First-principles data

r²SCAN gives Sc₄PtGe₃ [Pmm2, no. 25] an electronic DOS at the Fermi energy of 0.59 per eV per atom. r²SCAN predicts that ZrPtIn₅ [P4/mmm, no. 123] has an electronic DOS at the Fermi energy of 0.40 per eV per atom. r²SCAN predicts that Mg₁₄ZrAl [P6̄m2, no. 187] has an electronic DOS at the Fermi energy of 0.37 per eV per atom. r²SCAN predicts that YRhIr [Imma, no. 74] has an electronic DOS at the Fermi energy of 0.49 per eV per atom. r²SCAN gives Ag₈Ge [I4/mmm, no. 139] an electronic DOS at the Fermi energy of 0.25 per eV per atom. r²SCAN gives Mg₂MnRh₃ [Cmmm, no. 65] an electronic DOS at the Fermi energy of 0.47 per eV per atom. r²SCAN predicts that Y2WMnSi2C [Cm] has an electronic DOS at the Fermi energy of 0.43 per eV per atom. r²SCAN gives Sm₂MgGe₂ [P4/mbm, no. 127] an electronic DOS at the Fermi energy of 0.30 per eV per atom. r²SCAN predicts that HfVCo [Imma, no. 74] has an electronic DOS at the Fermi energy of 0.71 per eV per atom. r²SCAN gives Ba2Pd17 [R-3m] an electronic DOS at the Fermi energy of 1.21 per eV per atom. r2SCAN+rVV10 gives CuSb2 [P-3m1] an electronic DOS at the Fermi energy of 0.43 per eV per atom. r²SCAN gives HfTiCSe [P6₃mc, no. 186] an electronic DOS at the Fermi energy of 0.24 per eV per atom. r²SCAN predicts that V₂CoRh₃ [Cmmm, no. 65] has an electronic DOS at the Fermi energy of 0.66 per eV per atom. r²SCAN gives Sc₂MgAg₃ [P4/mmm, no. 123] an electronic DOS at the Fermi energy of 0.69 per eV per atom. r²SCAN predicts that LaAgGa [Pmma, no. 51] has an electronic DOS at the Fermi energy of 0.64 per eV per atom. r²SCAN gives SrMgAu₂ [Pnma, no. 62] an electronic DOS at the Fermi energy of 0.43 per eV per atom. r²SCAN predicts that SrPd4SbAs2 [P4/mmm] has an electronic DOS at the Fermi energy of 0.41 per eV per atom. r²SCAN gives BaRuZnGa₂ [P4/mmm, no. 123] an electronic DOS at the Fermi energy of 0.26 per eV per atom. r²SCAN predicts that CuNiGeS₄ [Imma, no. 74] has an electronic DOS at the Fermi energy of 0.26 per eV per atom. r2SCAN+rVV10 gives CsYbGeTe3 [Cmcm] an electronic DOS at the Fermi energy of 0.79 per eV per atom. r2SCAN+U+rVV10 gives NaMo₂O₂Cl₆ [C2/m, no. 12] an electronic DOS at the Fermi energy of 0.22 per eV per atom. r²SCAN predicts that NbCuGa₂ [P4/mmm, no. 123] has an electronic DOS at the Fermi energy of 0.20 per eV per atom. r²SCAN predicts that Hf₄W₂Al₃C₃ [C2/c, no. 15] has an electronic DOS at the Fermi energy of 0.29 per eV per atom. r²SCAN gives SrLa₅ [P4/mmm, no. 123] an electronic DOS at the Fermi energy of 0.79 per eV per atom. r²SCAN gives La₄Au₂N [Cmce, no. 64] an electronic DOS at the Fermi energy of 0.69 per eV per atom. r²SCAN predicts that CaCoNiB₂ [I4̄m2, no. 119] has an electronic DOS at the Fermi energy of 0.33 per eV per atom. r²SCAN predicts that WFe4Al5 [P4/mmm] has an electronic DOS at the Fermi energy of 0.38 per eV per atom. r²SCAN gives Y₂Hf₃Si₄ [P2₁/c, no. 14] an electronic DOS at the Fermi energy of 0.61 per eV per atom. r²SCAN gives Mg3HfFe8 [R3m] an electronic DOS at the Fermi energy of 0.75 per eV per atom. r²SCAN predicts that Cu4Au3Ga2 [C2/m] has an electronic DOS at the Fermi energy of 0.26 per eV per atom. r²SCAN gives Ca3Rh4Ga4 [I-43m] an electronic DOS at the Fermi energy of 0.30 per eV per atom. r²SCAN gives Pd8Zn [I4/mmm] an electronic DOS at the Fermi energy of 1.39 per eV per atom.